Calculated properties

Crystal  Functional  Remark  Result
KF(100) deposited on ferroelectric orthorhombic ZrO2(100)  r²SCAN+rVV10  -  interfacial work of separation 0.792 J m-2; shortest distance across the interface 2.22 Å; interface dipole potential -2.91 eV
TiSb2(101) deposited on ScVO4(101)  r²SCAN+rVV10  this method failed a lab check: work of separation  interfacial work of separation 1.11 J m-2
CaF2(111) deposited on Y2Si2O7(110)  r²SCAN+rVV10  -  interfacial work of separation 1.21 J m-2; shortest distance across the interface 2.21 Å; interface dipole potential -0.496 eV
LaOBr(001) deposited on AlInP2(100) [zincblende (110)]  r²SCAN+rVV10  -  interfacial work of separation 0.186 J m-2; shortest distance across the interface 3.41 Å; interface dipole potential -0.236 eV
Au(111) deposited on LiOH(001)  r²SCAN+rVV10  this method failed a lab check: work of separation  interfacial work of separation 0.394 J m-2
ZrS2(0001) deposited on InVO4(010)  r²SCAN+rVV10  -  interfacial work of separation 0.392 J m-2; shortest distance across the interface 2.12 Å; interface dipole potential -0.363 eV
SrMnO3(100) deposited on MnS(100)  r²SCAN+rVV10  -  interfacial work of separation 2.22 J m-2; shortest distance across the interface 2.18 Å; interface dipole potential 1.13 eV
Ir3Si(101) deposited on RuO2(101)  r²SCAN+rVV10  -  interfacial work of separation 2.66 J m-2; shortest distance across the interface 1.69 Å; contact potential difference Φ(film) − Φ(substrate) -0.156 eV
Fe4N(110) deposited on AlSb(110)  r²SCAN+rVV10  this method failed a lab check: work of separation  interfacial work of separation 2.07 J m-2
Pnma CaZrO3(010) on I-42m Cu2CdSnS4(001)  r²SCAN+rVV10  -  interfacial work of separation 0.910 J m-2; shortest distance across the interface 1.97 Å; interface dipole potential -0.161 eV
Ta2AlC(0001) deposited on Ge(111)  r²SCAN+rVV10  this method failed a lab check: work of separation  interfacial work of separation 3.24 J m-2
In(101) deposited on CsPbCl3(110), lattice match 3  r²SCAN+rVV10  this method failed a lab check: work of separation  interfacial work of separation 0.298 J m-2
CdCl2(0001) deposited on MgPSe3(0001)  r²SCAN+rVV10  -  interfacial work of separation 0.232 J m-2; shortest distance across the interface 3.79 Å; interface dipole potential -0.0315 eV
MgS(100) deposited on AuI(001)  r²SCAN+rVV10  -  interfacial work of separation 0.238 J m-2; shortest distance across the interface 3.55 Å; interface dipole potential -0.0238 eV
SiGe(110) deposited on CaGeN2(110)  r²SCAN+rVV10  -  interfacial work of separation 2.11 J m-2; shortest distance across the interface 1.72 Å; interface dipole potential 1.25 eV
F-43m GaN(110) on P-3m1 CaMg2N2(0001)  r²SCAN+rVV10  -  interfacial work of separation 1.83 J m-2; shortest distance across the interface 2.02 Å; interface dipole potential 1.95 eV